rVV10 run on MoRuSe2Te2 (space group P2/m, #10) finished: density of states within about 0.2 eV of the Fermi energy = 0.459 states/eV per atom
BLYP run on CaCu2Si2 (space group I4/mmm), at 6 GPa finished: density of states within about 0.2 eV of the Fermi energy = 0.287 states/eV per atom
DFT (PBEsol) run on TaNbIr2 (space group P4/mmm), -0.8% biaxial strain in the (001) plane finished: density of states within about 0.2 eV of the Fermi energy = 0.783 states/eV per atom, energy relative to the unstrained structure = 2.985 meV/atom, mean in-plane normal stress in the tension-positive convention = -3.538 GPa
r2SCAN meta-GGA run on ordered NiSi0.25Ge0.75 (space group Pm, #6) finished: density of states within about 0.2 eV of the Fermi energy = 0.266 states/eV per atom